| Crystal | Symmetry | Case | Theory | Computed minimum direct band gap [eV] |
|---|---|---|---|---|
| ordered Na0.5K0.5Se0.5S0.5 | No. 156 | - | HLE17 | 1.870 |
| TiSi3O8 | No. 12 | - | HSE06 | 3.591 |
| YKO2 | No. 194 | - | HISS+SOC | 6.621 |
| Sc3InN4 | I4/mmm | - | DD-RSH-CAM | 1.921 |
| ordered Sc0.5In0.25Al0.25N | No. 166 | [0001] axis strained uniaxially by +1% | HSE06 | 3.372 |
| ZnAg2SiTe4 | No. 82 | with the lattice vectors of Ag2ZnTiTe4 | r2SCAN | 0.990 |
| MgZn3SeTe3 | R3m | - | HSE06 | 2.323 |
| Sc4Te3SeS3 | No. 5 | - | HSE06 | 1.740 |
| InBa2O3F | No. 129 | +2% equibiaxial strain in (001), other strain components zero | DD-PBE0 | 5.064 |
| Be3HgS3Se | No. 160 | [11-20] axis strained uniaxially by +1% | DD-r2SCANH | 2.648 |
| Al2TeSe4 | No. 87 | [110] axis strained uniaxially by -3% | GW (G0W0@HSE06) | 3.092 |
| TeO3 | R-3c | -0.8% biaxial strain in the (10-10) plane | HSE06 | 3.069 |